First-principles data

Q: What does r2SCAN give for Ti2V3Si4 [P21/c]?
A: The ε2 at 0.5 eV excluding the intraband (Drude) term is 65, the ε2 at 0.75 eV excluding the intraband (Drude) term is 53, the ε2 at 1 eV excluding the intraband (Drude) term is 38, the ε2 at 1.25 eV excluding the intraband (Drude) term is 28, the ε2 at 1.5 eV excluding the intraband (Drude) term is 23 and the ε2 at 2 eV excluding the intraband (Drude) term is 18.

Task: estimate the r2SCAN result for hexagonal barium chlorovanadate (Ba5V3O12Cl) [P63/m].
Answer: energy above the convex hull 0.0 meV atom⁻¹, atomisation energy per atom 5.98 eV/atom and volumetric mass density 4.71 g/cm³

Task: estimate the r2SCAN result for tetragonal MnPt6In [P4/mmm].
Answer: manganese 3d density of states at the Fermi energy per eV per manganese atom 0.23, platinum 5d density of states at the Fermi energy per eV per platinum atom 0.86, indium 5s density of states at the Fermi energy per eV per indium atom 0.12 and indium 5p density of states at the Fermi energy per eV per indium atom 0.12

Task: estimate the r²SCAN with spin–orbit coupling result for marinite lithium manganese sulfate.
Answer: MAE per unit volume 0.032 MJ/m³ and MAE 0.031 meV per magnetic atom

Q: What does r2SCAN give for cubic Zr3NbN [Pm-3m]?
A: The density of states at the Fermi level is 0.57 per eV per atom.

Q: What does r2SCAN give for rhombohedral silver zirconium phosphate (AgZr2(PO4)3) [R-3c]?
A: The n(O 2p) per atom summed over filled states is 5.0 and the VBM-referenced center of mass of the occupied O 2p partial DOS is -3.33 eV.

Q: What does r²SCAN+rVV10 give for triclinic BaAg5S4 [P-1]?
A: The bulk modulus is 23.7 GPa.

Q: What does r2SCAN give for NiSnSb [Pmn21]?
A: The real part ε1 of the complex permittivity for 633 nm light is -2.5 and the ε2 at 633 nm is 35.

Q: What does r²SCAN+rVV10 give for rhombohedral Ba2Pb(OH)6 [R-3]?
A: The energy above the convex hull is 30 meV atom⁻¹, the atomisation energy per atom is 4.26 eV/atom, the volumetric mass density is 5.36 g/cm³ and the formation energy E_f calculated with spin–orbit coupling (SOC) is -1.666 eV/atom.

Task: estimate the r2SCAN result for Y2Ru2Zn3 [C2/m].
Answer: electric field gradient Vzz at Y 6.77 ×10²¹ V/m², asymmetry parameter of the electric field gradient at Y 0.51, electric field gradient Vzz at Ru 7.02 ×10²¹ V/m², asymmetry parameter of the electric field gradient at Ru 0.69, absolute value of the nuclear quadrupole coupling constant of ruthenium 78.1 MHz and max. NQR freq. (Ru) 21.8 MHz

Task: estimate the r2SCAN result for triclinic Ag8Sb5As3S16 [P1].
Answer: shortest As–S bond length 2.25 Å, shortest Sb–S bond length 2.45 Å and shortest Ag–S bond length 2.57 Å

Task: estimate the r²SCAN+U+rVV10 shifted to the HSE06 gap result for triclinic RbNa2MnBr6 [P1].
Answer: theoretical onset energy in excess of the band gap Eg 0.11 eV, direct absorption edge (α = 10 μm⁻¹) 1.80 eV, linear absorption coefficient (direct transitions, 589 nm) 16 per μm and ideal PCE at 0.5 μm absorber thickness (direct transitions only) 28.6 %